{"formula": "copper iron aluminum oxide (Cu2FeAlO4)", "sg": "P-3m1", "xc": "PBEsol", "remark": "doubtful", "arithmetic mean of the Voigt and Reuss shear moduli [GPa]": 61.48, "polycrystalline Young's modulus (Hill) [GPa]": 166.5, "elastic constant C11 [GPa]": 237.0, "elastic constant C12 [GPa]": 125.8, "elastic constant C13 [GPa]": 138.0, "elastic constant C33 [GPa]": 558.2}
{"formula": "Pd-Au-Zn compound Pd6AuZn2", "sg": "Fmmm", "xc": "MACE-MPA-0 (machine-learned potential)", "arithmetic mean of the Voigt and Reuss shear moduli [GPa]": 46.73, "polycrystalline Young's modulus (Hill) [GPa]": 126.6, "Poisson's ratio (Voigt–Reuss–Hill average)": 0.355, "aggregate compressional wave velocity V_P [km/s]": 4.234, "shear sound speed (polycrystalline) [km/s]": 2.009, "elastic-constant Debye temperature T_D [K]": 270.5}
{"formula": "V-Cr-Ru compound V3Cr2Ru", "sg": "P4/mmm", "xc": "PET-OMat-S (machine-learned potential)", "arithmetic mean of the Voigt and Reuss shear moduli [GPa]": 81.62, "polycrystalline Young's modulus (Hill) [GPa]": 218.4, "elastic constant C11 [GPa]": 400.9, "elastic constant C12 [GPa]": 134.1, "elastic constant C13 [GPa]": 135.1, "elastic constant C33 [GPa]": 409.6}
{"formula": "Ca-Sc-Zn compound CaSc2Zn9", "sg": "C2/m", "xc": "MACE-MPA-0 (machine-learned potential)", "arithmetic mean of the Voigt and Reuss shear moduli [GPa]": 37.99, "polycrystalline Young's modulus (Hill) [GPa]": 96.42, "elastic constant C11 [GPa]": 113.7, "elastic constant C12 [GPa]": 41.76, "elastic constant C13 [GPa]": 46.04, "elastic constant C33 [GPa]": 133.4}
{"formula": "rubidium arsenide (Rb3As2)", "sg": "C2/c", "xc": "MACE-MPA-0 (machine-learned potential)", "arithmetic mean of the Voigt and Reuss shear moduli [GPa]": 7.43, "polycrystalline Young's modulus (Hill) [GPa]": 18.97, "Poisson's ratio (Voigt–Reuss–Hill average)": 0.277, "aggregate compressional wave velocity V_P [km/s]": 2.634, "shear sound speed (polycrystalline) [km/s]": 1.464, "elastic-constant Debye temperature T_D [K]": 143.2}
{"formula": "Hf3AuN", "sg": "Pm-3m", "xc": "PET-OMat-S (machine-learned potential)", "arithmetic mean of the Voigt and Reuss shear moduli [GPa]": 74.94, "polycrystalline Young's modulus (Hill) [GPa]": 196.2, "elastic constant C11 [GPa]": 300.1, "elastic constant C12 [GPa]": 106.8, "elastic constant C44 [GPa]": 63.16, "Poisson's ratio (Voigt–Reuss–Hill average)": 0.309}
{"formula": "Co-Ni-Cu compound CoNi3Cu3", "sg": "Imm2", "xc": "PET-OMat-S (machine-learned potential)", "arithmetic mean of the Voigt and Reuss shear moduli [GPa]": 73.21, "polycrystalline Young's modulus (Hill) [GPa]": 192.8, "Poisson's ratio (Voigt–Reuss–Hill average)": 0.317, "aggregate compressional wave velocity V_P [km/s]": 5.497, "shear sound speed (polycrystalline) [km/s]": 2.847, "elastic-constant Debye temperature T_D [K]": 424.3}
{"formula": "Ta-Pd-Pt compound Ta6PdPt", "sg": "Pm-3", "xc": "r2SCAN", "arithmetic mean of the Voigt and Reuss shear moduli [GPa]": 101.3, "polycrystalline Young's modulus (Hill) [GPa]": 265.2, "alloy formation enthalpy from the Pm-3n parent compounds Ta3Pt and Ta3Pd [meV atom⁻¹]": -1.957, "Poisson's ratio (Voigt–Reuss–Hill average)": 0.308, "aggregate compressional wave velocity V_P [km/s]": 4.685, "shear sound speed (polycrystalline) [km/s]": 2.465}